First-principles data

Within ωB97X-D3(BJ), gaseous Hf(OMe)4(CO)⁻ (doublet, anion of: carbonyltetramethoxohafnium) is found to have a largest ∠O–Hf–O of 163 deg.